First-principles data

DFT (r2SCAN) predicts that BaFeCm$_{2}$S$_{5}$ (space group I4cm, no. 108) has a nearest neighbours (Fe–S) of 2.24 Å, a nearest neighbours (Cm–S) of 2.75 Å and a nearest neighbours (Ba–S) of 3.35 Å.
DFT (r2SCAN) predicts that Cu2AuPS4 (space group I-42m) has a field gradient Vzz (Au) of 20.3 ×10²¹ V/m² and a field gradient's asymmetry (Au) of 0.00.
DFT (r2SCAN) predicts that the 197Au Mössbauer spectrum of CsK3Au2H6 (space group P-3m1) has a quadrupole splitting (Au) of 10.82 mm/s, a field gradient Vzz (Au) of 102 ×10²¹ V/m² and a field gradient's asymmetry (Au) of 0.00.
DFT (r2SCAN) predicts that IrPtZn$_{4}$Ge$_{2}$ (space group P-6m2, no. 187) has a field gradient Vzz (Ir) of 2.23 ×10²¹ V/m², a field gradient's asymmetry (Ir) of 0.00, a quadrupole coupling size (Ir) of 43.9 MHz, a highest NQR line (Ir) of 22.0 MHz, a field gradient Vzz (Pt) of 5.01 ×10²¹ V/m² and a field gradient's asymmetry (Pt) of 0.00.